DFT results

Compound & Case & Method & Remark & Harmonic wavenumber (intensity-weighted mean) [cm-1] \\
\hline
low-cristobalite SiO$_{2}$(101) (single-silanol coverage: 4.9 nm⁻²) & band of the O-H stretch of weakly hydrogen-bonded OH bonded to Si (2 modes per cell) at the reacting site after the step Al-O-H* + HfCl4 → Al-O-HfCl3* + HCl (earlier: AlMe3 monomer binds at O-H and loses Me as CH4, then H2O replaces the grafted group's Me with OH, releasing CH4 (twice)), 1.6 nm² surface cell & PBEsol & such values missed their lab check in r2SCAN+rVV10; the product may have lower forms & 3544 \\